Calculated properties

HSE06 predicts that Mn substituting for Ni in CaYNi2As2 (P63/mmc) (1 in 12) has a density of states within about 0.4 eV of the Fermi level of 0.227 states/eV per atom, a spin polarisation near the Fermi level of 7.57 %, a net spin moment of the cell of 4.785 μB and a largest spin moment on one atom of 4.132 μB.